First-principles data

ordered Ga$_{0.5}$Al$_{1.5}$O$_{3}$ (R3), neutral Vac$_\text{Ga}$ center, 40 atoms per supercell, pure elements as reference by LDA (remark: doubtful: it includes the strain energy of another functional's geometry) → formation energy 9.54 eV
Mo2SeTe3 (P3m1), neutral Te vacancy (site 2 of 3), 24-atom cell, from the pure elements by vdW-DF (remark: doubtful: it includes the strain energy of another functional's geometry) → formation energy 1.88 eV
ordered Ge$_{0.4}$Si$_{0.6}$ (R-3m), neutral F$_\text{i}$ center, 30-atom supercell, Si-rich conditions by SevenNet-l3i5 (machine-learned potential) → formation energy -1.24 eV
HfSnS4 (P-3m1), neutral S vacancy (next to 3 Sn), 24-atom cell, from the pure elements by PBE+D3(BJ) → formation energy 1.86 eV
calcite-type FeBO$_{3}$, neutral O$_\text{i}$ center, 40 atoms per supercell, pure elements as reference by r2SCAN → formation energy 3.04 eV
AlTaO4 (Pbcn), neutral Al vacancy, 48-atom cell, from the pure elements by revPBE (remark: doubtful: it includes the strain energy of another functional's geometry) → formation energy 11.43 eV
Ta$_{5}$Si$_{3}$ (Fmmm), neutral Vac$_\text{Si}$ center (10-fold site), 32-atom supercell, Si-rich conditions by PBEsol → formation energy 4.42 eV
Ge$_{3}$Si$_{4}$ (P1), neutral Si$_\text{Ge}$ center (site 1 of 6), 28-atom supercell, Si-rich conditions by PBE → formation energy 0.04 eV
Sr$_{3}$VRuO$_{7}$ (I4mm), neutral vanadium self-interstitial, 24 atoms per supercell, pure elements as reference by r2SCAN (remark: doubtful: it includes the strain energy of another functional's geometry) → formation energy 3.22 eV
tetragonal LaC$_{2}$, neutral Vac$_\text{C}$ center, 24-atom supercell, La-rich conditions by PBE → formation energy 0.89 eV
ordered W$_{0.25}$Mo$_{0.75}$GeSi (P4mm), neutral W$_\text{Mo}$ center (next to 5 Ge and 5 Si), 24 atoms per supercell, pure elements as reference by WC (remark: doubtful: it includes the strain energy of another functional's geometry) → formation energy 0.54 eV
GeSi5C6 (P3m1), neutral C vacancy (site 1 of 6), 48-atom cell, from the pure elements by SevenNet-0 (machine-learned potential) → formation energy 1.10 eV
rutile RuO$_{2}$, neutral N$_\text{i}$ center, (001) biaxial strain ε = +1%, 24-atom cell, Ru-rich limit by PET-OMAD-S (machine-learned potential) → formation energy 3.47 eV
HfZrO3Te, neutral O vacancy (site 3 of 3) in a sheet, 24-atom cell, from the pure elements by PBEsol (remark: doubtful) → formation energy 7.12 eV
PbCdSSe (R3m), neutral Se-on-Pb antisite, 28-atom cell, from the pure elements by MACE-MPA-0 (machine-learned potential) (remark: doubtful: it includes the strain energy of another functional's geometry) → formation energy 1.72 eV
Ge3Si3N8 (P-6), neutral Li interstitial, 28-atom cell, from the pure elements by r2SCAN (remark: doubtful: it includes the strain energy of another functional's geometry) → formation energy 1.64 eV
willemite-II Si$_{3}$N$_{4}$, neutral Vac$_\text{N}$ center, 28-atom supercell, Si-rich conditions by LDA (remark: doubtful: it includes the strain energy of another functional's geometry) → formation energy 3.51 eV
Ir$_{5}$CoAl$_{6}$ (Cmmm), neutral Vac$_\text{Ir}$ center (site 2 of 3), 36 atoms per supercell, pure elements as reference by PBE → formation energy 1.53 eV
Nb$_{3}$S$_{4}$ (P6$_{3}$/m), neutral He$_\text{i}$ center, 28-atom supercell, S-rich conditions by r2SCAN+SOC (remark: doubtful: it includes the strain energy of another functional's geometry) → formation energy 0.01 eV
Hf$_{4}$TiCN$_{4}$ (Cm), neutral C$_\text{N}$ center (site 4 of 4), 30 atoms per supercell, pure elements as reference by PBE → formation energy 1.31 eV
ilmenite LiNbO$_{3}$, neutral Vac$_\text{Nb}$ center, 40 atoms per supercell, pure elements as reference by LDA (remark: doubtful: it includes the strain energy of another functional's geometry) → formation energy 17.46 eV
Mo$_{2}$CuAl$_{5}$ (P4/mmm), neutral Vac$_\text{Al}$ center (next to 6 Al, 2 Cu and 4 Mo), 32 atoms per supercell, pure elements as reference by PBEsol → formation energy 3.09 eV
LiFeP (P4/nmm), neutral Vac$_\text{P}$ center, 24 atoms per supercell, pure elements as reference by PBE → formation energy 3.73 eV
Nb$_{2}$CSn MAX phase, neutral C$_\text{i}$ center, 32 atoms per supercell, pure elements as reference by PBE (remark: doubtful: it includes the strain energy of another functional's geometry) → formation energy 3.24 eV
Mg$_{2}$CdZn$_{3}$S$_{6}$ (P3m1), neutral Vac$_\text{Zn}$ center (site 3 of 3), 36 atoms per supercell, pure elements as reference by PET-OMat-S (machine-learned potential) → formation energy 3.85 eV
ordered Ba$_{0.5}$Sr$_{0.5}$RuO$_{3}$ (Imm2), neutral Vac$_\text{O}$ center (site 1 of 3), 30 atoms per supercell, pure elements as reference by SevenNet-l3i5 (machine-learned potential) → formation energy 2.99 eV
KSn2AsBr2 (P-6m2), neutral As-on-Br antisite, 24-atom cell, from the pure elements by PBEsol (remark: doubtful) → formation energy 2.37 eV
Si$_{4}$CGe$_{3}$ (Amm2), neutral Vac$_\text{Ge}$ center (site 2 of 2), 32 atoms per supercell, pure elements as reference by PET-MAD-S 1.6 (machine-learned potential) → formation energy 1.44 eV
AgCuAl (Imm2), neutral Al vacancy, 27-atom cell, from the pure elements by PET-OMat-S (machine-learned potential) (remark: doubtful) → formation energy 0.96 eV
TiTaSi4 (Amm2), neutral Si vacancy (site 2 of 4), 30-atom cell, from the pure elements by r2SCAN+SOC (remark: doubtful: it includes the strain energy of another functional's geometry) → formation energy -0.68 eV
TaIrCo$_{2}$ (P4/mmm), neutral Vac$_\text{Ir}$ center, 32 atoms per supercell, pure elements as reference by r2SCAN (remark: doubtful: it includes the strain energy of another functional's geometry) → formation energy 3.12 eV
YSc2N3 (P2/m), neutral Y-on-Sc antisite (site 1 of 3), 24-atom cell, from the pure elements by LDA (remark: doubtful: it includes the strain energy of another functional's geometry) → formation energy 0.14 eV